Simulation summary

AgRb<sub>5</sub>Sb<sub>2</sub> (R-3m, #166), neutral Rb-on-Ag antisite, 32 atoms per supercell, pure elements as reference by PBEsol -> formation energy E<sub>f</sub> 1.30 eV
Ti7CN6 (C2/m), neutral N vacancy (site 1 of 3), 42-atom cell, from the pure elements by PBEsol -> formation energy E<sub>f</sub> 2.82 eV
Fe<sub>4</sub>Ge<sub>2</sub>Hf (P4<sub>2</sub>/mnm, #136), neutral Hf-on-Fe antisite, 28 atoms per supercell, pure elements as reference by r²SCAN -> formation energy E<sub>f</sub> 0.24 eV
AgCsKSb (P2<sub>1</sub>/m, #11), neutral Sb vacancy, 32 atoms per supercell, pure elements as reference by LDA (remark: doubtful: it includes the strain energy of another functional's geometry) -> formation energy E<sub>f</sub> 2.84 eV
LiRuF6 (P312), neutral He interstitial, 24-atom cell, from the pure elements by PET-OMat-S (machine-learned potential) -> formation energy E<sub>f</sub> 0.46 eV
Pb<sub>4</sub>Sn<sub>3</sub>Te<sub>7</sub> (P-1, #2), neutral Te vacancy (next to 2 Pb and 4 Sn), 28 atoms per supercell, pure elements as reference by r²SCAN (remark: doubtful: it includes the strain energy of another functional's geometry) -> formation energy E<sub>f</sub> 2.18 eV
GeSi3C3Sn (C2), neutral C vacancy (site 4 of 4), 32-atom cell, from the pure elements by HSE06 -> formation energy E<sub>f</sub> 2.50 eV
MgCdSe2 (P3m1), neutral Se vacancy (site 6 of 6), 48-atom cell, from the pure elements by LDA (remark: doubtful: it includes the strain energy of another functional's geometry) -> formation energy E<sub>f</sub> 4.23 eV